With HSE06, we obtain for a (101̄0)-oriented film of Bi1 In1 O2 (~9 Å thick, indexed on the ordered crystal's axes, outermost Bi replaced by Sb) (remark: doubtful) an E_vac − EF of 4.33 eV. With r²SCAN+D3(BJ)-ATM, we obtain for the (111) surface plane of RhO₂ (rhodium dioxide) [Pa3̄] (8.3 Å thick) an E_vac − EF of 6.65 eV. Calculations on a Co1 Ir1 Sc2(110) slab [Fm3̄m] (4.4 Å thick) with r2SCAN yield an E_vac − EF of 3.64 eV. With HSE06, we obtain for the (110) surface of Ti2Ta2NbRu5 [P4/mmm] (8.6 Å film) an E_vac − EF of 4.69 eV. With vdW-DF-cx, we obtain for As substituting for Se in a sheet of BeSe (3.12% As) (remark: doubtful) an E_vac − EF of 5.60 eV. Calculations on the (100) surface of TaW3Mo4 [Immm] (7.9 Å film) with MS-B86bl yield an E_vac − EF of 4.02 eV. With PBEsol, we obtain for a (101)-oriented film of Nb2 Ta5 (approx. thickness: 10 Å, orientation: {710} (parent cubic basis), substitution: W for outermost Ta) an E_vac − EF of 3.91 eV. Calculations on an As2 Gd1 Ni4(001) slab [P4₂/mnm] (9.3 Å thick) with HSE06 (remark: doubtful) yield an E_vac − EF of 3.97 eV. Calculations on the (010) surface of Y6AsSe5 [C2/m] (18.1 Å film) with HSE06 yield an E_vac − EF of 2.60 eV. With PBEsol, we obtain for I(Se) in a sheet of Bi2 S2 Se1 (on 1 of 7 sublattice sites) an E_vac − EF of 4.80 eV. With PBEsol, we obtain for the (101) surface of Ti2Rh4Ni2B [I4/mmm] (4.4 Å film) an E_vac − EF of 5.19 eV. Calculations on the (110) surface of RuRh3 [P4/mmm] (5.7 Å film) with PBEsol yield an E_vac − EF of 5.04 eV. With LDA, we obtain for a C2 Hf4 In1 Sb1(112̄0) slab [P6̄m2] (6.7 Å thick) an E_vac − EF of 3.59 eV. With HSE06+D3(BJ), we obtain for an atomically thin sheet of Hf1 Te4 Ti1 [P2/m] (1 layer thick) an E_vac − EF of 4.77 eV. Calculations on the (11-20) surface of RuCoNi2 [P-6m2] (3.8 Å film) with WC yield an E_vac − EF of 4.20 eV. Calculations on a Sb1 Sc5 Se5(100) slab [C2/m] (17.3 Å thick) with r²SCAN+SOC yield an E_vac − EF of 3.72 eV.